formula; case; method; remark; result
NH2/NH-terminated β-Si3N4(0001) (6.0 NH2/nm², 6.0 NH/nm²); etch step (*N)2(*NH)SiCl + H2O(g) → (*N)2(*NH)Si(OH) + HCl(g) (H2O replacing Cl), 1.50 nm² slab model; HSE06-D3(BJ)//r²SCAN+rVV10; the saddle may be that of another motion; theoretical E_gap (thin slab, incl. surface states, TS) 3.71 eV
α-quartz SiO2(10-10) with 7.6 vicinal silanols per nm²; "etch step (*O)SiF3 + HF(g) → *OH + SiF4(g) (HF breaking the last Si-O back bond; once the site has reacted with 2 HF), 1.31 nm² cell"; HSE06-D3(BJ)//r²SCAN+rVV10; -; "theoretical E_gap (thin slab, incl. surface states, before reaction) 7.29 eV; highest occupied level of the slab relative to the vacuum level before reaction -9.28 eV; energy of the lowest unoccupied state of the initial slab, referenced to vacuum -2.00 eV; theoretical thin-slab band gap including surface states after the reaction step and removal of any gaseous product 7.48 eV; slab HOMO energy vs. vacuum after reaction, with any gas-phase product removed -9.43 eV; E_LUMO − E_vac of the slab (after the step, any gaseous product desorbed) -1.95 eV"